Computed values

With HSE06, we obtain for a Zn-on-In substitution (Zn_In) (site 2 of 4) in AuInSn (Cm) (1/12 substitution) a substitutional energy of 0.19 eV.
Calculations on Sn substituting for Al in Al2CS (P-4m2) (1 in 16) with PBEsol (remark: doubtful) yield a substitutional energy of 1.96 eV.
With HSE06, we obtain for the Ag5F3Br2 (100) surface (C2/m) (t_film = 5.1 Å) an E_vac − E_VBM of 6.88 eV.
With r2SCAN+D3(BJ), we obtain for V3TeSe5 (Cm) a formation energy from the elements of -0.74 eV/atom.